An In atom (with a share of the trapped electrons; neighbours O at 2.10, 2.11, 2.23 and 2.36 Å; nearest metal In at 2.70 Å; 1.76 Å from the defect) at an O vacancy (charge 0; the missing O was bonded to 2 In and 1 Zn; nearest metals In at 1.8 Å, In at 1.8 Å, Zn at 2.9 Å, Zn at 3.4 Å and Ga at 3.6 Å) in glassy InGaZnO4 was studied in r²SCAN (remark: a learned potential made the glass), where its Δn_s in the atomic sphere relative to the same atom without the defect equals 0.12.